formula  space group  method  volume per atom [A^3/atom]
CuGeAsS  Pca2₁, orthorhombic  r2SCAN meta-GGA  20.1